* monoclinic ordered MgSe0.25Te0.75 (space group Pm, no. 6): r2SCAN+SOC computed band gap 2.49 eV
* tetragonal Fe4Si3Ti (space group P4/mmm, no. 123): HISS computed band gap 1.73 eV
* rhombohedral C2NbTi (space group R3m, no. 160): HSE06 (remark: without LO-TO splitting) highest zone-center phonon frequency 737 cm-1
* magnesium oxide (MgO), (110)-plane biaxial strain: +3.6%, cell clamped out of plane: DD-r2SCANH computed smallest direct gap 7.525 eV; vs lab value: unstrained MgO (magnesia, Fm-3m): band gap 7.8 eV
* tetragonal calcium thioaluminate (CaAl2S4) (space group I422, no. 97): LMBJ mean electron effective mass 0.67 m_e
* Rb2NaTlI4 (space group P2/m): r²SCAN volume 44.7 Å³/atom
* cubic CHfN3Ta3 (space group Pm-3m, no. 221): GGA-PBEsol bulk modulus 339 GPa
* monoclinic CdHg2S2Se (space group C2, no. 5): HLE17 mean electron effective mass 0.36 m_e
* monoclinic ORb2Se2Zn2 (space group C2/m, no. 12), [100] axis strained uniaxially by -1%: GGA-PBEsol energy relative to the unstrained cell 0.619 meV/atom, uniaxial stress, positive in tension -0.849 GPa
* trigonal BIn3N3P (space group P3m1, no. 156), -1% isotropic strain within the (11-20) plane: N12 energy relative to the unstrained cell 2.675 meV/atom, mean in-plane stress, positive in tension -2.847 GPa
* tetragonal Ag2GeHgTe4 (space group I-42m, no. 121): PBEsol+D3(BJ) formation energy 0.02 eV/atom
* orthorhombic selenium dioxide (SeO2) (space group Aea2, no. 41): rVV10 (remark: without LO-TO splitting) highest zone-center phonon frequency 831 cm-1
* hexagonal Al2CuPtTi2 (space group P-6m2, no. 187): r²SCAN density of states within about 0.2 eV of the Fermi level 0.804 states/eV per atom, Drude plasma energy (mean over directions) 4.169 eV, Drude plasma energy (in the basal plane) 2.696 eV, Drude plasma energy (along c) 6.132 eV, resistivity times mean free path, ρλ (mean over directions) 9.981 10⁻¹⁶ Ω m², resistivity times mean free path, ρλ (in the basal plane) 21.67 10⁻¹⁶ Ω m²
* trigonal N6NbTi2Zr3 (space group P-3m1, no. 164): r²SCAN density of states within about 0.4 eV of the Fermi level 0.385 states/eV per atom
* SrCaO2 (space group I41/amd): rigid-ion Morse (force field) elastic constant C44 36.25 GPa, Poisson's ratio (Hill average) 0.268, longitudinal speed of sound in a polycrystal 6.100 km/s, transverse speed of sound in a polycrystal 3.433 km/s, elastic Debye temperature 458.1 K
* GaBiTeSe (space group Cm): GGA-PBEsol formation energy -0.26 eV/atom